With r²SCAN+rVV10, we obtain for the band of the antisymmetric deformation of CH3 bonded to O (4 modes per cell) at the reacting site after the step O-Hf(OMe)3* → O-HfH(OMe)2* + H2C=O (earlier: Hf(OMe)4 monomer binds at O-H and loses OMe as MeOH) on α-cristobalite SiO2(101) with 4.9 single silanols per nm² (1.6 nm² cell) (remark: not checked against measurements; the product may have lower forms) a per-cell infrared absorption intensity for light polarized normal to the surface of 10 km/mol.